Calculated properties

formula, symmetry, system, functional, remark, E_vac − E_VBM [eV], measured
Sr2OPo(001) surface, P4/nmm, 9.5 Å film, GGA-PBEsol, -, 4.3, -
2H-tin disulfide, P-3m1, "free-standing 2D crystal, 1 layer", rev-vdW-DF2, -, 6.9, SnS2 (P-3m1): ionisation energy = 6.54 eV
Zn5STe4(100) surface, Imm2, 4.2 Å film, LDA, -, 5.7, -
thallium nickelate(001) surface, Pnma, 7.8 Å film, HSE, -, 6.9, -
VCdI4, C2/m, "free-standing 2D crystal, 2 layers", HSE06+D3, -, 6.3, -
CuMoO4-III, P-1, "(100) surface, 13.9 Å film", r²SCAN, not the ground state, 5.4, -
AgGaO2, Pna21, "(010) surface, 14.2 Å film", r2SCAN+rVV10+SOC, -, 6.0, -
MgZnTe2(001) surface, Pnma, 11.5 Å film, HLE16, -, 6.2, -
InGa3PAs3(010) surface, P1, 6.0 Å film, HSE, -, 5.5, -
Bi2Sb2Se3Te3, -, "S_Se (3-fold site) in a sheet, 1 in 6", r²SCAN, doubtful, 5.6, -
K2NiF4-type Ca2SiO4, I4/mmm, "(100) surface, 3.6 Å film", HSEsol, -, 5.4, -
SiSbSe3, -, "neutral Se-on-Si antisite in a sheet, 30-atom cell", GGA-PBEsol, doubtful, 5.3, -
In2Ga2BAs5(11-20) surface, R3m, 4.0 Å film, LDA, -, 5.4, -
K4H3F(100) surface, I4/mmm, 8.2 Å film, HSE, -, 4.4, -
Cs2Li3Br5(010) surface, C2/m, 6.5 Å film, SOGGA, -, 5.5, -
Sb3AsS6, -, "Se_S (site 4 of 6) in a sheet, 1 in 18", TASK, doubtful, 5.5, -
Mg2CdZn2Te5, I-4m2, "(100) surface, 8.9 Å film", AM05, -, 5.3, -
lithium peroxide(110) surface, Pnma, 7.9 Å film, GGA-PBEsol, -, 4.5, -
NbVO5(010) surface, P21/m, 3.7 Å film, HSE, -, 8.1, -
Sn3S4Se2, C2/m, "free-standing 2D crystal, 2 layers", r2SCAN+D3(BJ), -, 6.5, -
GeSi5, P2/c, "(001) surface, 16.4 Å film, hydrogen-capped", sX-LDA, doubtful: the cell's symmetry or starting geometry may have kept it from a lower structure, 5.1, -
Mg6SSe5(010) surface, C2/m, 11.5 Å film, r²SCAN, -, 5.2, -
CaNb2O6, C2/m, "(010) surface, 3.8 Å film", HSE, -, 8.2, -
Sr2Sc2O5(001) surface, C2/m, 11.1 Å film, r²SCAN, -, 5.5, -